First-principles data

With PBEsol, we obtain for the Se3 Sn1(100) surface (P2_1/m, no. 11) (11.2 Å thin film) a mean NN distance of 2.487 Å, an extent of the slab's atomic coordinates along the surface normal of 8.913 Å and a smallest interatomic separation of 2.207 Å.

Calculations on gallium replacing tin in Cr1 Rh6 Sn1 (P4/mmm, no. 123) (site fraction 1/4) with PBEsol yield an average DOS within approximately ±0.4 eV of the Fermi level of 0.882 states/eV per atom, a spin polarization near EF of 11.54 %, a M_tot per cell of 2.195 μB and a largest local magnetic moment (spin contribution) of 1.008 μB.

With SevenNet-l3i5 (machine-learned potential), we obtain for C3 Hf2 Nb1 (P-3m1, no. 164) a shear modulus (VRH average) of 170.1 GPa, an E_VRH of 418.9 GPa, an elastic stiffness constant C11 of 474.1 GPa, an elastic stiffness constant C12 of 141.2 GPa, an elastic stiffness constant C13 of 159.1 GPa and an elastic stiffness constant C33 of 472.4 GPa.

With evGW0+BSE, we obtain for a 2D form of Cl1 Sb1 Se1 (P3m1, no. 156) (2 monolayers) a lowest direct exciton binding energy of 0.329 eV and an optical gap (lowest bright exciton) of 1.685 eV.

With PBEsol, we obtain for the (001) surface of CaO2 (Immm) (9.1 Å film) an electron affinity of 2.06 eV.

Calculations on Al1 Cu1 Hg2 Se4 (I-4, no. 82) with HSE06 yield a cell volume per atom of 25.4 Å³ per atom.

With PBEsol, we obtain for a (010) slab of Co5 Ga6 Ni1 (parent-cubic {110} orientation, thickness of about 12 Å, with replacement of the outermost cobalt by iron) a mean NN distance of 2.446 Å, a geometric thickness (center to center of the outermost atoms) of 10.53 Å and a dNN between a substituted site and the rest of the film of 2.419 Å.

Calculations on a neutral vacant silicon site in Nb1 Si2 Ti1 Y2 (P-4m2, no. 115) (24-atom simulation cell, with respect to the elemental phases) with r2SCAN yield an E_f of 3.49 eV.

Calculations on the Al1 Pd1 Rh1 Zr1(100) surface (I-4m2, no. 119) (8.3 Å thin film) with PBEsol yield a surface energy per unit area of 1.91 J/m^2.

Calculations on indium replacing gallium in a sheet of B1 Ga1 N1 P1 (site fraction 1/8) with HSE06 yield a VBM depth below vacuum of 5.91 eV.

With PBEsol, we obtain for the In1 Pt2 Sc1(110) surface (P4/mmm, no. 123) (17.0 Å thin film) a surface energy per unit area of 0.99 J/m^2.

Calculations on a neutral vacant palladium site (next to 8 Pd, 2 Ta and 2 Te) in Pd6 Ta1 Te1 (P4/mmm, no. 123) (cell size N_atoms = 32) with r2SCAN-L yield an average DOS within approximately ±0.4 eV of the Fermi level of 0.507 states/eV per atom.

Calculations on ordered BeZn2.5Hg1.5Te5 (Pm, no. 6) with r2SCAN yield a Zn–neighbour distance averaged over the 4 closest atoms of 2.641 Å and a Hg–neighbour distance averaged over the 4 closest atoms of 2.802 Å.

Calculations on Nb11W (Immm) with HSE06 yield a calculated bandgap energy of 0.00 eV.

With HISS, we obtain for the Ba2 C1 I2 N2(010) surface (C2/m, no. 12) (11.9 Å thin film) (remark: doubtful: the cells may differ in a second way, such as a distortion that only some of them made, so their differences needn't come from the stated change) a VBM depth below vacuum of 6.01 eV.

With HSE12, we obtain for a neutral V vacancy in V6PdAl (Pm-3) (32-atom cell) an average DOS within approximately ±0.4 eV of the Fermi level of 0.682 states/eV per atom.